{"formula": "rutile TiO₂ supercell (8 formula units) containing 1 oxygen vacancy and 2 Bi substituting for Ti", "case": "lowest-energy arrangement identified, zero stress, space group Cm (No. 8), axes of the ideal rutile cell with a ≤ b", "xc": "PBEsol", "remark": "the same calculation in r2SCAN+rVV10 missed its lab check; the cell is polar, so this may be a frozen ferroelectric's response; undoped rutile TiO2 comes out much too soft", "polar soft-mode frequency ω_SM along a [1/cm]": 220, "soft-mode frequency ω_s in the b direction [1/cm]": 220, "c-axis soft-mode frequency [1/cm]": 123, "soft-mode fraction of the ionic dielectric tensor component ε_ion,aa": 0.20, "fraction of the b-axis ionic permittivity due to the soft mode": 0.20, "fractional soft-mode contribution to ε_ion along c": 0.18}